Computed values

transition-state theory on optB88-vdW//r2SCAN+rVV10 gives H2 adsorbed on amorphous HfO2 with 6.7 OH per nm², carrying the product of O-H* + MoCp2H2 → O-MoH(C5H5)2* + H2 (1.19 nm² cell) (remark: not checked against measurements; one patch of a glass that a learned potential made; the reference surface relaxed to a lower form) a log10 k_des (k_des in s⁻¹) for desorption of the intact molecule at 150 °C of 12.7, a log10 k_des (k_des in s⁻¹) for desorption of the intact molecule at 250 °C of 12.8, a log10 k_des (k_des in s⁻¹) for desorption of the intact molecule at 350 °C of 12.9 and a log10 k_des (k_des in s⁻¹) for desorption of the intact molecule at 450 °C of 12.9.
transition-state theory on optB88-vdW//r2SCAN+rVV10 predicts that Co(CO)3(NO) adsorbed on a full inhibitor layer of (dimethylamino)trimethylsilane (bound by SiMe3(NMe2) → SiC5H14N* + ½ H2; 1.9 per nm²) on bare (0001) face of ruthenium (A = 1.57 nm² per cell) (remark: not checked against measurements; it binds more strongly between the inhibitors; with estimated vibrations) has a log10 k_des (k_des in s⁻¹) for desorption of the intact molecule at 150 °C of 12.2.
transition-state theory on optB88-vdW//r2SCAN+rVV10 gives dicobalt hexacarbonyl tert-butylacetylene adsorbed on a full inhibitor layer of butanethiol (bound by BuSH → C4H9S* + ½ H2; 5.6 per nm²), less one molecule per cell, on clean TiN(100) (A = 1.78 nm² per cell) (remark: not checked against measurements; its electronic state is in doubt; the reference layer relaxed to a lower form; with estimated vibrations) a log10 k_des (k_des in s⁻¹) for desorption of the intact molecule at 150 °C of 10.7 and a log10 k_des (k_des in s⁻¹) for desorption of the intact molecule at 250 °C of 12.3.